trigonal PtSe₂(0001) on cubic Sc₂O₃(110); r²SCAN+rVV10; shortest interatomic distance across the interface: 2.84 Å; interface dipole (ID): 0.387 eV
NbS₂ contact to 1L-arsenene; r²SCAN+rVV10 with HSE06 band edges (remark: this method failed a lab check: a barrier's change between two contacts, against spectra); φBn: 1.88 eV; φBp: 0.223 eV
Fm-3m LiI(100) on Fm-3m LaN(100); r²SCAN+rVV10; W_sep: 0.451 J m-2; shortest interatomic distance across the interface: 1.99 Å; interface dipole (ID): 0.209 eV
hexagonal Mg(0001) on face-centered cubic Pb(111), lattice match 2; r²SCAN+rVV10; W_sep: 1.11 J m-2; shortest interatomic distance across the interface: 3.06 Å; work function difference (Mg minus Pb): 0.240 eV
InAs(110)–Pt interface; r²SCAN with HSE06 band edges (remark: this method failed a lab check: a barrier's change between two contacts on one III–V crystal; this method failed a lab check: a barrier's change between two nitrides or other such compounds on Si or Ge); φBn: -0.344 eV; φBp: 0.593 eV
HgGa₂O₄ [Fd-3m, #227]; r²SCAN+rVV10; cell volume per atom: 11.6 Å3/atom
3C-Ag(100) on hexagonal ScB₂(10-11); r²SCAN+rVV10; W_sep: 2.24 J m-2; shortest interatomic distance across the interface: 2.27 Å; work function difference (Ag minus ScB₂): 0.498 eV
hexagonal CdS(10-10) on rhombohedral SrCN₂(11-20); r²SCAN+rVV10; W_sep: 0.801 J m-2; shortest interatomic distance across the interface: 2.22 Å; interface dipole (ID): 1.73 eV
cubic ThO₂(110) on rhombohedral LaAlO₃(10-14); r²SCAN+rVV10; W_sep: 1.36 J m-2; shortest interatomic distance across the interface: 2.37 Å; interface dipole (ID): -2.03 eV
face-centered cubic Pd(111) on hexagonal WS₂(0001); r²SCAN+rVV10; shortest interatomic distance across the interface: 2.41 Å; interface dipole (ID): 0.457 eV
NaBaTiSbO₆ [P4/nmm, #129]; DFT-r2SCAN; cell volume per atom: 12.5 Å3/atom
cubic CaO(100) on orthorhombic Bi₂SiO₅(100); r²SCAN+rVV10; W_sep: 1.19 J m-2; shortest interatomic distance across the interface: 2.18 Å; interface dipole (ID): -0.962 eV
TaWGaC [P6₃mc, #186]; DFT-r2SCAN; cell volume per atom: 13.7 Å3/atom
R-3m LiPb(10-11) on Fm-3m LiF(100); r²SCAN+rVV10 with HSE06 band edges (remark: this method failed a lab check: a barrier's change between two metals on one substrate); φBn: 6.31 eV; φBp: 5.53 eV
Cd₂In₃Sn₃O₁₂ [I2₁3, #199]; DFT-r2SCAN; misfit strain for the best simple symmetry-preserving match to SrTiO₃(111): 23.4 %
trigonal MgI₂(0001) grown on hexagonal WS₂(0001); r²SCAN+rVV10 with HSE06 band edges; valence band offset Ev(MgI₂) − Ev(WS₂): -1.31 eV; conduction band offset Ec(MgI₂) − Ec(WS₂): 1.32 eV
orthorhombic BaBr₂(001) on orthorhombic ScAlN₂(010) [wurtzite (10-10)], lattice match 2; r²SCAN+rVV10; W_sep: 0.854 J m-2; shortest interatomic distance across the interface: 2.69 Å; interface dipole (ID): -0.0488 eV
orthorhombic MoO₃(100) on TiO₂(112) (I4₁/amd); r²SCAN+rVV10; W_sep: 0.523 J m-2; shortest interatomic distance across the interface: 2.35 Å; interface dipole (ID): -1.07 eV
CrSi2-type NbGe₂(10-10) on hexagonal CdS(11-20); r²SCAN+rVV10 with HSE06 band edges (remark: this method failed a lab check: a barrier's change between two metals on one substrate); φBn: 0.205 eV; φBp: 1.99 eV
P-62m TaN(10-10) on Fm-3m MgO(100), fit 2; r²SCAN+rVV10; shortest interatomic distance across the interface: 2.12 Å
cubic ScPd₃(100) on cubic SrTiO₃(100); r²SCAN+rVV10 with HSE06 band edges (remark: this method failed a lab check: a barrier's change between two metals on one substrate); φBn: 0.168 eV; φBp: 3.17 eV
cubic Ir(111) on hexagonal TaB₂(0001); r²SCAN+rVV10; W_sep: 6.49 J m-2; shortest interatomic distance across the interface: 2.52 Å; work function difference (Ir minus TaB₂): 0.739 eV
LiSi2N3 [Cmc21]; DFT-r2SCAN; magnetic moment: 0.00 μB per atom
Ta₆CN₂ [P-31c, #163]; r²SCAN+rVV10; magnetic moment: 0.00 μB per atom